Calculated properties

Within HSE, a vacant Zn site with added H near the interface between amorphous Al₂O₃ and the amorphous InGaZn₄O₇ beneath it (within non-crystalline InGaZn₄O₇, 2.4 Å from interface no. 1) (remark: one site in one model; a metastable level; the glass itself may hold the carrier; this method missed its lab check) is found to have a transition level above valence band of amorphous InGaZn4O7 (0/-1) of 0.89 eV.
Within HISS, a vacant O site with NH introduced, near the interface of amorphous HfO₂ on amorphous InGaZn₄O₇ (within non-crystalline InGaZn₄O₇, 0.6 Å from interface no. 1) (remark: one site in one model; a metastable level in HSE06; the same calculation in HSE06 missed its lab check) is found to have a transition level above valence band of amorphous InGaZn4O7 (+1/0) of 1.66 eV.